Task: estimate the v2-sregTM result for Rb$_2$NbF$_2$Br$_4$ in C2/m (remark: doubtful: a missing or small moment may come from starting with too little spin, or none).
Answer: electronic DOS in a window of about ±0.2 eV centered on the Fermi energy 0.513 states/eV per atom

Q: What does rev-vdW-DF2 give for ScIrGa2 in Cmcm?
A: The electronic DOS in a window of about ±0.2 eV centered on the Fermi energy is 0.614 states/eV per atom.

Q: What does HSE give for the (110) surface plane of intermetallic ScZrRuCo in P4mm (t$_{film}$ = 9.0 Å)?
A: The electronic DOS in a window of about ±0.2 eV centered on the Fermi energy is 0.393 states/eV per atom and the spin polarization ratio near the Fermi energy is -8.00 %.

Q: What does HSE give for the (001) surface plane of intermetallic ScNiGa$_2$ in Cmcm (t$_{film}$ = 6.4 Å)?
A: The electronic DOS in a window of about ±0.2 eV centered on the Fermi energy is 0.541 states/eV per atom.

Q: What does GGA-PBEsol give for a slab model of the (110) surface of Zr$_3$RhN (zirconium rhodium nitride) (≈9-Å-thick layer with the outermost Zr substituted by Hf, indices in the ordered crystal's lattice basis)?
A: The electronic DOS in a window of about ±0.2 eV centered on the Fermi energy is 0.831 states/eV per atom.

Q: What does EV93 give for the (10-11) surface of Ni2Sn3 in R-3c (10.5 Å film)?
A: The electronic DOS in a window of about ±0.2 eV centered on the Fermi energy is 0.518 states/eV per atom.

Q: What does r²SCAN give for the (100) surface plane of intermetallic Mg$_2$In$_5$Bi in Pbam (t$_{film}$ = 6.8 Å)?
A: The electronic DOS in a window of about ±0.2 eV centered on the Fermi energy is 0.357 states/eV per atom.

Q: What does HSE give for YSc2S3 in P-3m1?
A: The electronic DOS in a window of about ±0.2 eV centered on the Fermi energy is 0.426 states/eV per atom.